Simulation summary

Formula	Method	Remark	lg(k_fwd/s⁻¹) at 200 °C	lg(k_fwd/s⁻¹) at 300 °C	lg(k_fwd/s⁻¹) at 400 °C	log10 of the site-normalized backward rate constant in s⁻¹ at unit coverages, 300 °C
formation of cyclo[CCCCH(O)CH]* and H* from cyclo[CCCH(O)CHCH]* on the Ru(10-15) facet	harmonic transition-state theory on rev-vdW-DF2	this method missed its lab check on barriers	6.8	7.9	8.8	7.0